Simulation summary

When a surface Ga atom (bonded to 5 O; 1.7 Å below the adsorbate-free surface's top heavy atom) beside reacted GaEt3 (split into C4H10Ga (on O) and C2H5 (on Ga)) on pristine (010) facet of β-phase Ga2O3 (surface concentration Γ = 0.73 nm⁻²) is calculated with PBEsol ΔSCF on r2SCAN+rVV10 geometries (remark: its lab check passed, but had no case like this; the surface is metastable, as it has a lower form; other products may be lower), the ΔBE(Ga 2p3/2) vs. the substrate peak is 0.35 eV.